crystal	symmetry	case	functional	E_strain [meV/atom]	uniaxial stress σ (positive in tension) [GPa]
InGa₄Sb₅	R3m	[0001] axis strained by -1.5%, remaining dimensions unchanged	PBEsol	2.194	-1.443